Calculated properties

Compound & Space group & Theory & Result \\
\hline
Ag3 Al4 Co4 Cu3 & P$\bar{1}$, no. 2 & DFT (r2SCAN) & Cu–neighbour distance averaged over the 12 closest atoms 2.693 Å \\
V3Pd6CuAg2 & Cmmm & DFT (r2SCAN) & Cu–neighbour distance averaged over the 12 closest atoms 2.787 Å \\
Cu7PtAu & Imm2 & DFT (r2SCAN) & Cu–neighbour distance averaged over the 12 closest atoms 2.614 Å \\
Ag4 Cu1 Pt1 & C2/m, no. 12 & DFT (r2SCAN) & Cu–neighbour distance averaged over the 12 closest atoms 2.796 Å; Ag–neighbour distance averaged over the 12 closest atoms 2.831 Å \\